Computed values

[r2SCAN] BiSO [I4/mmm, tetragonal]: calculated band gap = 0.65 eV
[r2SCAN] WFr2OCl5 [I4mm, tetragonal]: density of states within about 0.2 eV of the Fermi level = 0.517 states/eV per atom
[PET-OMAD-S (machine-learned potential)] Ba3SSe2 [C2/c, monoclinic] (remark: without LO-TO splitting): top optical phonon = 177 cm⁻¹
[r²SCAN-L] IrRu2Si3 [P4/mmm, tetragonal]: volume = 12.9 Å³ per atom
[HSE06] Ga2Ti6C [P4/mmm, tetragonal], [001] axis strained uniaxially by +1%: volume = 15.1 Å³ per atom
[r2SCAN] Sc2NiZn [Cmmm]: density of states within about 0.4 eV of the Fermi level = 0.633 states/eV per atom
[HSE06] HfSnO3 [P21/m, monoclinic], at the lattice parameters of PbHfO3: calculated band gap = 2.79 eV
[HLE16] BaSrTa2N2O4 [I4mm]: mean electronic relative permittivity = 5.302, long-wavelength refractive index (mean over directions) = 2.303
[r2SCAN] germania [Pbca, orthorhombic], at the lattice parameters of TiO2: static permittivity = 19.1 [experiment: unstrained GeO2 (phase not stated): static permittivity 7.44 (in the basal plane, 298 K, infrared)]
[PBEsol] ScZrN [P-6m2]: bulk modulus = 127 GPa
[LDA] AuSr2P [R-3m, rhombohedral]: energy of formation = -0.86 eV per atom
[HSE06+BSE] NaScAs2O7 [C2]: binding energy of the lowest direct exciton = 1.043 eV, energy of the lowest bright exciton = 4.877 eV, refractive index at 589 nm with excitons = 1.881
[HSE06] NaYBi2O6 [R3], on the lattice of NaScBi2O6: calculated smallest direct gap = 2.187 eV
[OFR2] V4ZnAlC2 [P-6m2]: density of states within about 0.2 eV of the Fermi level = 0.606 states/eV per atom
[MACE-MPA-0 (machine-learned potential)] Y2C [Cmcm]: energy of formation = -0.28 eV per atom
[MACE-MPA-0 (machine-learned potential)] BeCu2SiS4 [I-42m]: energy of formation = -0.59 eV per atom